First-principles data

We ran transition-state theory on r2SCAN+rVV10 on the reaction O-H* + MoO2Cl2 → O-MoO2Cl* + HCl at a full inhibitor layer of bis(dimethylamino)dimethylsilane (bound by SiMe2(NMe2)2 + H* → SiC4H12N* + C2H7N; 1.7 per nm²), less one molecule per cell, on a-HfO2 with a surface OH coverage of 6.7 per nm² (1.19 nm² cell, gas at 10 Pa) (remark: not checked against measurements; one patch of a glass that a learned potential made; with estimated vibrations) and found that its Arrhenius activation energy for desorption of the gaseous product at 400 °C is 0.45 eV, its log10 of the prefactor of desorption of the gaseous product in s⁻¹ at 400 °C is 15.7 and its log10(k_des/s⁻¹) of the gaseous product at 400 °C is 12.3. We ran optB88-vdW//r2SCAN+rVV10 on the reaction [C4H9Si]H* + Hf(NMe2)4 → [C4H9Si]Hf(NMe2)3* + HNMe2 (Hf(NMe2)4 = tetrakis(dimethylamido)hafnium) at a full inhibitor layer of butylsilane (bound by SiH3(nBu) → SiC4H10* + H2; 6.3 per nm²), less one molecule per cell, on bare ruthenium(0001) (1.57 nm² cell) (remark: not checked against measurements; from a constrained structure, not a true saddle; the reference layer relaxed to a lower form) and found that its apparent activation energy relative to the separated reactants is 7.41 eV and its energy barrier with respect to the adsorbed state is 8.25 eV. When the reaction OMe* + MoOCl4 → Cl* + MoOCl3(OMe) on α-cristobalite SiO2(101) with 4.9 OCH3 per nm² (1.63 nm² cell, gas at 10 Pa) is calculated with transition-state theory on rev-vdW-DF2//r2SCAN+rVV10 (remark: this method missed its lab check on sticking probabilities), the log10(r_net / s⁻¹) per site at 150 °C, competing reactions neglected is -11.4, the log10(r_net / s⁻¹) per site at 250 °C, competing reactions neglected is -9.5, the log10(r_net / s⁻¹) per site at 350 °C, competing reactions neglected is -8.2 and the log10(r_net / s⁻¹) per site at 450 °C, competing reactions neglected is -7.3. When the reaction HfCl4 → HfCl3* + Cl* at a full inhibitor layer of pinacolborane (bound by HBpin → BC6H12O2* + ½ H2; 2.7 per nm²) on bare tungsten(110) (1.48 nm² cell, gas at 10 Pa) is calculated with transition-state theory on optB88-vdW//r2SCAN+rVV10 (remark: not checked against measurements; from a constrained structure, not a true saddle; the inhibitors move aside, over an unknown barrier; the product can fall back, so it assumes a further step that takes 1 s; the top may be a constrained point on the way into the layer; with estimated vibrations), the log10(r_net / s⁻¹) per site at 150 °C, competing reactions neglected is -12.0, the log10(r_net / s⁻¹) per site at 250 °C, competing reactions neglected is -12.4 and the log10(r_net / s⁻¹) per site at 350 °C, competing reactions neglected is -12.6. When the reaction N-H* + MoF6 → N-MoF5* + HF on NH-covered TiN(111) with one group on every site that the next nitrogen layer would occupy (0.93 nm² cell) is calculated with r2SCAN+rVV10 (remark: this method missed its lab check on barriers; crowded by its periodic images; the adsorbed molecule is an ion), the energy barrier with respect to the adsorbed state is 1.65 eV. We ran transition-state theory on optB88-vdW//r2SCAN+rVV10 on the reaction Ru(tmm)(CO)3 → Ru(tmm)(CO)2* + CO* (Ru(tmm)(CO)3 = tricarbonyl(trimethylenemethane)ruthenium) at a full inhibitor layer of acetylacetone (enol) (bound by Hacac → C5H7O2* + ½ H2; 2.7 per nm²) on bare copper(111) (1.48 nm² cell, gas at 10 Pa) (remark: not checked against measurements; from a constrained structure, not a true saddle; the inhibitors move aside, over an unknown barrier; the product can fall back, so it assumes a further step that takes 1 s; the top may be a constrained point on the way into the layer; with estimated vibrations) and found that its log10(r_net / s⁻¹) per site at 150 °C, competing reactions neglected is -9.1.